Computed values

Zr3Ti3N (P1), under 4.5 GPa pressure | DFT-r2SCAN | longest Zr–X distance (X = first-shell neighbor): 2.241 Å | dilatation ΔV/V: -3.464 %
FePb (P6/mmm), spins 120° order | DFT-PBEsol (remark: doubtful) | total energy with respect to the ferromagnetically initialised state: 188.2 meV per Fe atom
Sr2PtCoSi2 (P-4m2), -1.6% biaxial strain in the (001) plane | DFT-r2SCAN | electronic density of states near the Fermi level (within about 0.2 eV): 0.352 states/eV per atom | strain energy E_s: 5.127 meV atom⁻¹ | average in-plane stress (σ_xx + σ_yy)/2 (tensile > 0): -2.187 GPa
MAX-phase Ti2AlN | DFT-PBEsol | cell volume per atom: 13 A^3/atom